## tetragonal Ti4MoRh3 (space group P4/mmm)
r²SCAN results
average DOS within approximately ±0.4 eV of the Fermi level: 0.863 states/eV per atom

## rhombohedral Bi2S3(0001) surface (space group R-3c), 12.4 Å film
HSE06 results
computed min. direct gap: 2.047 eV
expt.: Bi2S3 (Pnma): smallest direct gap = 1.7 eV (electrodeposited film)

## monoclinic Mg2Cd2S3Se(010) surface (space group Cm), 6.2 Å film
HSE06 results
computed min. direct gap: 3.320 eV

## tetragonal BaSrCa2Pt (space group P4/mmm), neutral B interstitial, 30-atom cell, from the pure elements
PBEsol results
defect formation enthalpy ΔH_f: 1.59 eV

## triclinic Y2Ag2S2TeSe (space group P1)
r²SCAN results
mass per unit volume: 5.644 g/cm^3
average nearest-neighbor distance: 2.696 Å
lattice parameter a: 4.266 Å
lattice constant b: 6.771 Å
cell length c: 6.776 Å
average bond length from Se to its 5 closest atoms: 2.828 Å

## tetragonal MnPd4Al5 (space group P4/mmm)
PBEsol results
frequency of the lowest Γ-point optical mode (negative values denote imaginary frequencies): 67.11 cm⁻¹

## orthorhombic Mg2YNi(110) surface (space group Cmcm), 11.1 Å film
PBEsol results
surface energy: 1.21 J m⁻²

## SnGe11 (space group P1), Sb substituting for Ge (site 9 of 11), 1 in 33
PBEsol results
substitution energy E_sub: 0.68 eV

## monoclinic Ga3Al2Sb5(100) surface (space group C2), 4.8 Å film
r²SCAN results
conduction band minimum below the vacuum level: 4.46 eV

## cubic LaCe3Ni4Bi4 (space group P-43m)
PBEsol results
volume per atom: 23.2 Å^3/atom

## In2SnSiO6 (space group P31m)
mBJ results
m_h* (harmonic average over directions): 1.156 m0

## orthorhombic RbAu2AsS4(001) surface (space group I222), 8.6 Å film
r²SCAN results
ionization energy: 5.83 eV

## Co2Os2Ga (space group Cm)
MACE-MPA-0 (machine-learned potential) results
polycrystalline shear wave velocity: 2.382 km/s
θ_D from elastic constants: 339.8 K

## CaIrSn (space group P31m), neutral Sn vacancy, 27-atom cell, from the pure elements
PBEsol results
defect formation enthalpy ΔH_f: 2.71 eV

## orthorhombic Au3In5Sb(100) surface (space group Imm2), 9.3 Å film
GAM results
remark: doubtful: it includes the strain energy of another functional's geometry
surface energy: 0.20 J m⁻²

## tetragonal Cs2AgPbBrCl5 (space group I4)
HSE06 results
volume per atom: 32.2 Å^3/atom